formula & space group & method & magnetic moment [Bohr magnetons per atom] \\
\hline
trigonal La2S & P-3m1 & PBE & 0.00 \\
monoclinic Os4La7C9 & C2/m & r²SCAN & 0.00 \\